Ga2PbTe (I-42d), temperature: 300, mass of: Ga, mass: 114.8 by Boltzmann equation in r²SCAN+rVV10, with Ga's mass set to 114.8 (remark: without scattering by electrons; metallic, and in good metals electrons carry most of the heat; the lattice part leaves out scattering by electrons, so may be too high) → r2SCAN Boltzmann-transport lattice thermal conductivity κ_lat at 300 K, averaged over x, y and z, with the mass of one element artificially changed 3.56 W/m·K, lattice thermal conductivity along the most conductive direction at 300 K (BTE, r2SCAN, atomic mass of one element changed) 3.75 W/m·K, lattice thermal conductivity along the least conductive direction at 300 K (BTE, r2SCAN, one element's atomic mass modified) 3.19 W/m·K, lattice thermal conductivity anisotropy κ_max/κ_min at 300 K with one element's mass changed (BTE, r2SCAN) 1.18, κ_lat (avg., isotopically pure, 300 K, r2SCAN-BTE, mass of one element modified) 3.58 W/m·K, κph,a (300 K, r2SCAN BTE, modified mass for one atomic species) 3.75 W/m·K